Computed values

Task: estimate the PBEsol result for ScGaAl2O6 (space group Cm) (1/1 superlattice).
Answer: enthalpy of formation -2.92 eV atom⁻¹

Task: estimate the PBEsol result for InGaSbBi (space group R3m) (2/2 superlattice).
Answer: enthalpy of formation 0.01 eV atom⁻¹

Q: What does PET-OMAD-S (machine-learned potential) give for SnGeSeS (space group Cm) (4 + 4 superlattice)?
A: The enthalpy of formation is -0.34 eV atom⁻¹.

Task: estimate the SevenNet-l3i5 (machine-learned potential) result for In3NAs2 (space group Imm2).
Answer: enthalpy of formation -0.02 eV atom⁻¹